Calculated properties

When a two-dimensional crystal of FeNiBr₄ (iron nickel bromide) is calculated with DFT-PBEsol, the average nearest-neighbor distance is 2.522 Å, the vertical distance between the top and bottom atoms is 2.907 Å, the unit-cell edge length a is 3.625 Å, the unit-cell parameter b is 6.322 Å and the average of the 6 shortest interatomic distances from the Fe site is 2.560 Å.
We ran revPBE on Ba₃Zr₂SnO₉ (barium zirconium tin oxide) (P4/mmm) (at p = 4 GPa) and found that its electron effective mass is 0.44 m₀.